Computed values

According to HSE06 on r²SCAN geometries, a Ga atom (bonded to 4 O; 3.92 Å from the defect) at an O vacancy (charge 0; the missing O was bonded to 1 In, 1 Ga and 1 Zn; nearest metals In at 1.7 Å, Zn at 2.0 Å, Ga at 2.1 Å, Zn at 2.8 Å and Ga at 3.1 Å) in amorphous InGaZnO4 (cooled at 3 K/ps) (remark: such values missed their lab check; a learned potential made the glass; it may ionize in a larger cell) has a ⁷¹Ga quadrupole coupling C_Q (eQV_zz/h) of -18.1 MHz.